Formula  System  Functional  Ionization energy [eV]
ordered Hf₀.₅Zr₀.₂₅Ti₀.₂₅S₂  ultrathin sheet  PBE  6.08